TiMo (space group Cmmm, No. 65), +3% uniaxial deformation along [001] by DFT (LDA) => longest distance from Ti to its first shell of neighbours 3.136 Å, mean transverse strain -1.070 %